Compound, Symmetry, System, Method, Remark, Result
monoclinic HfO2, P21/c, "vacancy of O next to a vacancy of O, charge -1, spin 1/2, on the O site with 4 Hf at a mean 2.20 Å and the O site with 4 Hf at a mean 2.20 Å, about Ci symmetry, nucleus: O with 3 Hf at 2.04 to 2.13 Å, 3.69 Å from the atom with the most spin, mean of 2 alike", r²SCAN on HSE06 geometries, in a test radical the isotropic part was over 25% off the all-electron value, isotropic ¹⁷O hyperfine coupling a -3.68 MHz; axial ¹⁷O hyperfine coupling b (A∥ = a + 2b) -0.61 MHz
α-Al₂O₃, "R-3c, no. 167", "Fe_Al defect, charge +1, spin 1, about C1 symmetry, nucleus: O with 1 Fe at 1.87 Å and 3 Al at 1.88 to 2.03 Å, 1.87 Å from the atom with the most spin, the higher in isotropic coupling's size of 2 such", r²SCAN on HSE06 geometries, in a test radical the isotropic part was over 25% off the all-electron value, isotropic ¹⁷O hyperfine coupling a -3.10 MHz; axial ¹⁷O hyperfine coupling b (A∥ = a + 2b) -5.67 MHz
bixbyite In₂O₃, "Ia-3, no. 206", "Oᵢ defect, charge -1, spin 1/2, about C1 symmetry, nucleus: O with 4 In at 2.14 to 2.21 Å, 2.67 Å from the atom with the most spin", DD-PBE0 on HSE06 geometries, this charge is never the stable one, isotropic ¹⁷O hyperfine coupling a -9.53 MHz; axial ¹⁷O hyperfine coupling b (A∥ = a + 2b) -7.86 MHz; quadrupole coupling eQVzz/h of ¹⁷O 1.42 MHz; net spin on the atom (in its Voronoi cell) 0.042 electrons
alpha-quartz SiO2, P3221, "interstitial C, charge +1, spin 1/2, about C1 symmetry, nucleus: O with 2 Si at 1.58 to 1.63 Å, 3.57 Å from the atom with the most spin", DFT-HSE06, "a lower, rearranged state exists", isotropic ¹⁷O hyperfine coupling a -7.97 MHz; axial ¹⁷O hyperfine coupling b (A∥ = a + 2b) -4.83 MHz; quadrupole coupling eQVzz/h of ¹⁷O -5.28 MHz; field-gradient asymmetry η 0.40; net spin on the atom (in its Voronoi cell) 0.025 electrons; net s spin on the atom (in its PAW sphere) 0.001 electrons
monoclinic ZrO₂, "P2₁/c, no. 14", "C_O defect, charge +3, spin 1/2, on the O site with 3 Zr at a mean 2.09 Å, about C1 symmetry, nucleus: O with 4 Zr at 2.11 to 2.32 Å, 4.22 Å from the atom with the most spin", DD-PBE0 on HSE06 geometries, -, isotropic ¹⁷O hyperfine coupling a -6.62 MHz; axial ¹⁷O hyperfine coupling b (A∥ = a + 2b) -2.14 MHz; quadrupole coupling eQVzz/h of ¹⁷O 0.72 MHz; net spin on the atom (in its Voronoi cell) 0.014 electrons
sinoite (Si₂N₂O), -, "V_Si-O_N, charge 0, spin 1/2, about C1 symmetry, nucleus: O with 2 Si at 1.62 to 1.64 Å, 3.56 Å from the atom with the most spin", r²SCAN on HSE06 geometries, in a test radical the isotropic part was over 25% off the all-electron value, isotropic ¹⁷O hyperfine coupling a -19.8 MHz; axial ¹⁷O hyperfine coupling b (A∥ = a + 2b) -3.04 MHz
wurtzite ZnO, "P6₃mc, no. 186", "Ag_Zn defect, charge +1, spin 1, about Cs symmetry, nucleus: O with 3 Zn at 2.02 Å and 1 Ag at 2.13 Å, 2.13 Å from the atom with the most spin, mean of 2 alike", DD-PBE0 on HSE06 geometries, -, isotropic ¹⁷O hyperfine coupling a -24.8 MHz; axial ¹⁷O hyperfine coupling b (A∥ = a + 2b) -31.1 MHz; quadrupole coupling eQVzz/h of ¹⁷O -7.18 MHz; net spin on the atom (in its Voronoi cell) 0.396 electrons
hafnon (HfSiO₄), -, "V_Hf defect, charge +2, spin 1, about C2 symmetry, nucleus: O with 1 Si at 1.63 Å and 2 Hf at 2.12 to 2.33 Å, 2.65 Å from the atom with the most spin, mean of 2 alike", DD-PBE0 on HSE06 geometries, the state is in doubt, isotropic ¹⁷O hyperfine coupling a -4.69 MHz; axial ¹⁷O hyperfine coupling b (A∥ = a + 2b) -3.91 MHz; quadrupole coupling eQVzz/h of ¹⁷O 2.84 MHz; net spin on the atom (in its Voronoi cell) 0.043 electrons
beta-Ga₂O₃, "C2/m, no. 12", "Hᵢ-N_O, charge +1, spin 1/2, on the O site with 3 Ga at a mean 1.87 Å, about C1 symmetry, nucleus: O with 3 Ga at 1.84 to 1.96 Å, 2.68 Å from the atom with the most spin", r²SCAN on HSE06 geometries, this charge is never the stable one; in a test radical the isotropic part was over 25% off the all-electron value, isotropic ¹⁷O hyperfine coupling a -23.5 MHz; axial ¹⁷O hyperfine coupling b (A∥ = a + 2b) -10.6 MHz
monoclinic ZnGaInO₄, "P2/m, no. 10", "Ir_Ga defect, Ga and Zn ordered in rows, charge +3, spin 1/2, about Cs symmetry, nucleus: O with 1 Ir at 1.79 Å, 1 Ga at 2.10 Å and 1 Zn at 2.22 Å, 1.79 Å from the atom with the most spin, mean of 2 alike", PBEsol on HSE06 geometries, -, isotropic ¹⁷O hyperfine coupling a -6.63 MHz; axial ¹⁷O hyperfine coupling b (A∥ = a + 2b) -24.0 MHz; quadrupole coupling eQVzz/h of ¹⁷O 7.27 MHz; net spin on the atom (in its Voronoi cell) 0.144 electrons